Calculations on HgLa2C2 (C2/c) with r2SCAN meta-GGA yield a ⟨V_Bader⟩(La) of 23.3 Å³, a ⟨V_Bader⟩(Hg) of 37.0 Å³ and a ⟨V_Bader⟩(C) of 14.7 Å³.

With r2SCAN shifted to the HSE06 gap, we obtain for CaPdF6 (R-3) an ordinary refractive index at 589 nm of 1.66 and a refractive index along the c axis at 589 nm of 1.69.

Calculations on beta-BaZrP2O8 with r2SCAN meta-GGA yield an in-plane electron effective mass m*_ab of 0.76 m0 and an electron mass parallel to the c-axis of 2.4 m0.

With r2SCAN meta-GGA, we obtain for Ti2Mg (Cmcm) a Ti–Ti nearest-neighbor distance of 2.83 Å and a Mg–Mg nearest-neighbor distance of 2.88 Å.

With r2SCAN + spin-orbit coupling, we obtain for Cs2H2Cl3F (Fmm2) a valence-band spin splitting Δ_v of 0.00 meV and a spin splitting Δ_CB of 0.00 meV.

Calculations on OsBaO5 (Imm2) with HSE06 hybrid DFT yield a calculated direct gap E_g^dir of 2.68 eV, a calculated E_g (with SOC) of 2.65 eV and a calculated direct band gap with SOC of 2.65 eV.

Calculations on AsSe2 (P21) with r2SCAN+rVV10 yield a mean net atomic charge of As from Bader analysis of 0.57 e and a mean net atomic charge of Se from Bader analysis of -0.28 e.

Calculations on SnYCsTe3 (P21/m) with r2SCAN+rVV10 yield a calculated electronic band gap of 1.13 eV.

Calculations on GaRu5Sc4 (P4/mmm) with r2SCAN meta-GGA yield an unscreened Drude plasma energy of 5.95 eV, a minimum Drude plasma frequency over polarization directions of 4.55 eV, a lowest plasmon excitation energy of 11.56 eV, a solar absorptance of an opaque sample of 40 %, a fraction of daylight transmitted by a 10-nm-thick film of 38 % and a hyperbolic spectral bandwidth Δ(ħω) of 0.00 eV.

With r2SCAN+rVV10, we obtain for MgCd2Se2S (Cmc21) a principal EFG component V_zz at the Mg site of -0.44 ×10²¹ V/m², a (V_xx − V_yy)/V_zz at the Mg site of 0.80, a size of the Mg NMR quadrupolar coupling C_Q of 2.12 MHz, a highest zero-field quadrupole resonance frequency of the Mg nuclei of 0.580 MHz, a principal EFG component V_zz at the Cd site of -1.29 ×10²¹ V/m² and a (V_xx − V_yy)/V_zz at the Cd site of 0.74.

With r2SCAN+rVV10, we obtain for PaTl2Br6 (P21/c) a net magnetization of 0.037 T.

With r2SCAN+U+rVV10, we obtain for Ti4K4OBr12 (C2/m) a mean net atomic charge of K from Bader analysis of 0.87 e, a mean net atomic charge of Ti from Bader analysis of 1.66 e, a mean net atomic charge of O from Bader analysis of -1.38 e and a mean net atomic charge of Br from Bader analysis of -0.73 e.